formula  symmetry  case  method  net spin on the atom (in its Voronoi cell) [electrons]
beta-Si3N4  P63/m, no. 176  Hf_Si–Va_N complex, charge -2, spin 1/2, on the N site with 3 Si at a mean 1.74 Å, about Cs symmetry, nucleus: Si with 4 N at 1.68 to 1.76 Å, 3.06 Å from the atom with the most spin  PBEsol on HSE06 geometries  0.061